Simulation summary

Calculations on ordered HgTe0.5Se0.25S0.25 [I-42m] with r2SCAN+rVV10 yield a magnetic moment per atom of 0.00 μ_B/atom.